[DD-RSH-CAM] MgZn3Se4 [P-43m], Sr on Zn's site, an ordered alloy: distance between Sr and its nearest neighbor Se in the +2 charge state = 2.86 Å, displacement of Sr from the lattice site in charge state +2 = 1.67 Å, distance between Sr and its nearest neighbor Se in the 0 charge state = 2.86 Å, displacement of Sr from the lattice site in charge state 0 = 0.05 Å